According to DFT-r2SCAN, HfZr2Mn8Al (Cm) has a bulk modulus B0 of 76 GPa.
According to r2SCAN+U, lithium iron(III) oxide (P41212, #92) has a largest atomic magnetic moment of 3.71 μB, a μ_0M_s of 0.00 T and an energy by which FM order is favored over the best competing order of -262 meV per magnetic atom. Measurements on LiFeO2 (tetragonal, I41/amd) find an ordered moment of 4.5 μB (for Fe, 77 K).
According to DFT-r2SCAN, TiTa2B2 (P4/mbm, #127) has a G of 178 GPa and an elastic modulus of 430 GPa.
According to r2SCAN+rVV10, Ca4Sb3 (I-43d) has a crystallographic density Dx of 4.17 g cm⁻³, an E_compound − E_competing phases of 25 meV per atom, an E_coh of 3.65 eV atom⁻¹ and a Fermi-level density of states of 0.74 per eV per atom.
According to DFT-HSE06, La24ScTi7O48 (Cm, #8) has an E_form of -3.4 eV atom⁻¹.
According to DFT-r2SCAN, Cs8Cd7In8CrF48 (P1, #1) (remark: the magnetic order is undecided) has a magnetic moment of 0.1 μ_B/atom.
According to DFT-r2SCAN, the (211) facet of MnFeCo6 (Amm2, #38) has a specific surface energy of 2.6 J/m2.
According to DFT-r2SCAN, a neutral oxygen monovacancy (VO) in Ba7CaMn4Fe4O24 (R3m, #160) (at the O-rich extreme) has a ΔEf of 0.5 eV.
According to DFT-r2SCAN, La2Pd4Al3 (Cmce, #64) has a magnetic moment of 0.0 μ_B/atom.
According to DFT-r2SCAN, ZrTaNi6 (P-6m2, #187) has a G of 90 GPa and an elastic modulus of 237 GPa.
According to DFT-r2SCAN, Ti3Pd (P4/mmm, #123) has a bulk modulus B0 of 123 GPa.
At the DFT-r2SCAN level, CaAl2Si6O16 (P1, #1) shows a bulk modulus B0 of 63 GPa.